Simulation summary

1. Al₄As₄GaInSb₂ [Cm, monoclinic]: PBEsol formation energy -0.3 eV/atom
2. AlS₈Ta₄ [F4̄3m, cubic]: SevenNet-l3i5 (machine-learned potential) formation energy -1.1 eV/atom
3. Co2SiGe [Cm]: BEEF-vdW formation energy -0.3 eV/atom
4. Co₂O₇P₂ [C2/m, monoclinic]: r²SCAN+rVV10 (remark: doubtful: it includes the strain energy of another functional's geometry) formation energy -2.0 eV/atom